DFT results

Crystal; Space group; Method; Slope of ln(magnetic moment) vs. ln(volume); Bulk modulus (K) [GPa]
NbV6Sn6; P6/mmm; r²SCAN; 4.39; 111
Cr4AuGaC2; P-6m2; r²SCAN; 1.22; 151
MgCrPt6; P4/mmm; r²SCAN; 0.76; 220
CaScIrO6; P-31c; r²SCAN; 0.01; 90.8
HfFe2Si2; Pbcm; r²SCAN; 2.64; 171
La3GdO; Pm-3m; r²SCAN+rVV10; 0.58; 50.0
La5SnSi2; I4/mcm; r²SCAN; 1.45; 46.6
ScMn2Pd5; I4/mmm; r²SCAN; 0.38; 148